DFT results

HSE06 run on α-quartz SiO2, Mg_{Si}–H_{i} pair, net spin 1 μB at charge -2 and 0 μB at charge -3 (remark: one charge is never the lowest (negative U); the pair isn't bound at some charges; an unsure charge correction) finished: (2-/3-) thermodynamic transition level above the valence band edge = 6.17 eV, (2-/3-) thermodynamic transition level below the conduction band edge = 1.65 eV
optB88-vdW//rev-vdW-DF2 run on CHCHCHCCCHO + O → CCHCHCCCHO + OH reaction with all species adsorbed on Rh(211) (remark: the same calculation in rev-vdW-DF2 missed its lab check) finished: barrier height from the separately adsorbed reactants = 1.24 eV
RPBE run on Si substituting for Ni at the metastable form of the coincidence interface of Si-terminated NiSi2(111) with N-terminated TiN(111), one antisite atom per 0.88 nm², matched at 7:12 surface cells, rotated by 10.9°, TiN strained by -2.8% and -2.8% (remark: the same calculation in r2SCAN missed its lab check; an idealized interface, with no sites tried inside the TiN; the clean interface may be only metastable; the conductor would break within itself first; the fracture surfaces are metastable) finished: change in work of separation per antisite atom from the Rice–Wang model, antisite on the NiSi2 fracture surface, negative for embrittlement = -0.60 eV
r2SCAN on rescaled PBEsol geometries run on Pt [Fm-3m], free-standing [110] nanowire (d = 0.98 nm), 14 atoms per repeat, 300 K, current along the wire (remark: not checked against measurements) finished: ballistic Landauer conductance = 12.8 G₀, area-normalized ballistic conductance = 1.29 ×10¹⁵ S/m², ballistic conductance per area normalized to the bulk value = 0.633, conductivity ratio σ/σ_bulk assuming equal, constant relaxation times = 0.523
scalar-relativistic MP2 run on an isolated pair of neutral Li and Mo atoms, lowest electronic state found, spin-unrestricted (remark: unlike r2SCAN's) finished: 2M_S at R = 0.5 Å = 1, 2M_S at R = 1.1 Å = 1, 2M_S at R = 1.2 Å = 1
PBEsol run on NiRhAs [P4/nmm], r2SCAN structure finished: ρλ along the a axis at constant λ = 25.9 ×10⁻¹⁶ Ω m², c-axis ρ₀λ figure of merit in the constant-mean-free-path approximation = 38.3 ×10⁻¹⁶ Ω m², ρλ product (constant mean free path, from the direction-averaged conductivity) = 29.0 ×10⁻¹⁶ Ω m²
HSE06 run on diamond cubic Si [Fd-3m], W_{i} defect, charge +1, spin 1/2, about C3v symmetry, nucleus: Si with 4 Si at 2.34 to 2.38 Å and 1 W at 2.50 Å, 2.5 Å from the atom with the most spin (remark: sensitive to the k-mesh; rough, as it's sensitive to the k-mesh; the isotropic part lacks core polarization) finished: ²⁹Si isotropic hf coupling (Axx + Ayy + Azz)/3 = 46.5 MHz, axial component b of the ²⁹Si hyperfine tensor (A∥ = a + 2b) = -0.86 MHz
PBE0-D3(BJ)/SMD//B3LYP-D4 run on the aqueous cleavage of the Si-N bond of Si(NHSiH3)(OSiH3)(OH)-NHSiH3 (a cluster model of silicon oxynitride) by F⁻, 3 further explicit waters, etchant at 1 mol/L, associative path (remark: this method missed its lab check) finished: ΔG(separated reactants → product complex) at 25 °C = 7.7 kJ mol⁻¹